Calculated properties

Compound	Space group	Case	Functional	Heat of formation [eV atom⁻¹]
RuTi2InO5	Pmma	NM calculation	r2SCAN+U	-2.44